Calculated properties

intermetallic Y₄Co₄InGa (space group C2/m); DFT (PBEsol); enthalpy of mixing ΔH_mix from the Immm end members Y₂Co₂Ga and Y₂Co₂In: 4.441 meV atom⁻¹; Voigt-Reuss-Hill Poisson ratio ν_VRH: 0.329; longitudinal wave velocity of the polycrystalline aggregate: 4.676 km/s; transverse wave speed c_T in a polycrystalline solid: 2.362 km/s; Debye temperature from elastic constants: 298.9 K